compound	system	functional	remark	Si 2p binding energy shift with respect to the average in the interior of defect-free silicon [eV]
Hf0.5Zr0.5O2/SiO2 gate stack on Si(001)	Si atom (bonded to 4 O at 1.59 to 1.69 Å; 2.5 Å from the defect's centre; 0.9 Å into the amorphous SiO2 from the SiO2/Hf0.5Zr0.5O2 interface nearest the channel's lower face) at interstitial H (charge -1; 1.6 Å into the amorphous Hf0.5Zr0.5O2 from the SiO2/Hf0.5Zr0.5O2 interface nearest the channel's lower face) in a stack	r2SCAN ΔSCF on HSE06 geometries	atoms' shifts narrowly missed their lab check; one small model of the interface; includes a wider rearrangement of the stack; the frozen core made Si's shifts 12% too large in test molecules; includes this model's interface dipole	3.79